DFT results

Within RPBE, P migration along the N-terminated Rh(111)/TiN(111) coincidence interface (near-coincidence 16:13 cell, rotated through 13.9°, TiN layer under -0.4% and -0.4% in-plane strain) (remark: the same calculation in r2SCAN missed its lab check; an idealized interface) is found to have a migration barrier of the pair of substitutional P and a vacancy on Rh sites (along [-101]) of 1.19 eV and a migration barrier of the pair of substitutional P and a vacancy on Rh sites (along [1-21]) of 1.19 eV.
Within PBEsol, interfacial diffusion of P at the Rh(111)/TaN(0001) coincidence interface with N-terminated WC-type TaN (near-coincidence 16:13 cell, rotated through 13.9°, TaN layer under 1.5% and 1.5% in-plane strain) (remark: the same calculation in r2SCAN missed its lab check; an idealized interface) is found to have a migration barrier of the pair of substitutional P and a vacancy on Rh sites (along [-101]) of 1.53 eV and a migration barrier of the pair of substitutional P and a vacancy on Rh sites (along [1-21]) of 1.53 eV.